Calculated properties

r2SCAN+DMFT at 600 K with a fixed double counting, paramagnetic gives Ni7Pd2 (space group Immm) (double counting: fixed, kelvin: 600) a paramagnet's gap by DMFT of 0.0 eV, a paramagnet's largest lasting local moment along one axis by DMFT of 0.38 μB and a largest instantaneous local moment along one axis by DMFT of 1.03 μB.
r2SCAN+DMFT at 600 K, paramagnetic predicts that vanadium(II) phosphate (space group P21/c) (double counting: following, kelvin: 600) has a paramagnet's gap by DMFT of 4.1 eV, a paramagnet's largest lasting local moment along one axis by DMFT of 2.95 μB and a largest instantaneous local moment along one axis by DMFT of 3.01 μB.
r2SCAN+DMFT at 600 K with a fixed double counting, paramagnetic gives Mn3B4 (space group Immm) (double counting: fixed, kelvin: 600) a paramagnet's gap by DMFT of 0.0 eV and a largest instantaneous local moment along one axis by DMFT of 2.27 μB. As measured, Mn3B4 (Immm) has a band gap of 0 eV (metallic, no gap).
r2SCAN+DMFT at 600 K, paramagnetic gives Cu(BF4)F2 (space group C2/m) (double counting: following, kelvin: 600) a paramagnet's gap by DMFT of 3.7 eV, a paramagnet's largest lasting local moment along one axis by DMFT of 1.77 μB and a largest instantaneous local moment along one axis by DMFT of 1.82 μB.
r2SCAN+DMFT at 600 K with a fixed double counting, paramagnetic gives Ti4Co7Si4 (space group P-43m) (double counting: fixed, kelvin: 600) a paramagnet's gap by DMFT of 0.0 eV.
r2SCAN+DMFT at 600 K with a fixed double counting, paramagnetic gives Mn8Co13Sb8 (space group I-4m2) (double counting: fixed, kelvin: 600) a paramagnet's gap by DMFT of 0.0 eV, a paramagnet's largest lasting local moment along one axis by DMFT of 3.57 μB and a largest instantaneous local moment along one axis by DMFT of 3.72 μB.
r2SCAN+DMFT at 600 K with a fixed double counting, paramagnetic predicts that NiPd3 (space group P4/mmm) (double counting: fixed, kelvin: 600) has a paramagnet's gap by DMFT of 0.0 eV, a paramagnet's largest lasting local moment along one axis by DMFT of 0.61 μB and a largest instantaneous local moment along one axis by DMFT of 1.07 μB.
r2SCAN+DMFT at 600 K with U = 4.6 eV and a fixed double counting, paramagnetic gives Ga4Ti7O16 (space group R-3m) (u: 4.6, double counting: fixed, kelvin: 600) a paramagnet's gap by DMFT of 0.0 eV.
PBEsol+DMFT at 600 K with no U on the anions, paramagnetic predicts that V3As2O9 (space group P4bm) (double counting: following, kelvin: 600) has a paramagnet's gap by DMFT of 1.2 eV, a paramagnet's largest lasting local moment along one axis by DMFT of 1.02 μB and a largest instantaneous local moment along one axis by DMFT of 1.68 μB.
r2SCAN+DMFT at 600 K with a fixed double counting, paramagnetic gives ScMnP (space group Pnma) (double counting: fixed, kelvin: 600) a paramagnet's gap by DMFT of 0.0 eV and a largest instantaneous local moment along one axis by DMFT of 2.64 μB.
r2SCAN+DMFT at 600 K with a fixed double counting, paramagnetic predicts that gamma′-TaCo3 (double counting: fixed, kelvin: 600) has a paramagnet's gap by DMFT of 0.0 eV and a mass enhancement by DMFT of 1.41.
r2SCAN+DMFT at 600 K with a fixed double counting, paramagnetic predicts that LaNi4Ru (space group Cmmm) (double counting: fixed, kelvin: 600) has a paramagnet's gap by DMFT of 0.0 eV.